Formula & Space group & Case & Method & a-axis length [Å] & Lattice constant b [Å] & c-axis lattice parameter [Å] & Density [g cm⁻³] & Average distance from each atom to its closest neighbor [Å] & min. Cr–1NN distance [Å] \\
\hline
Cr$_{4}$CP$_{3}$ & No. 5 & at 4 GPa & DFT (r2SCAN) & 8.100 & 7.693 & 5.838 & 6.109 & 2.122 & 1.997 \\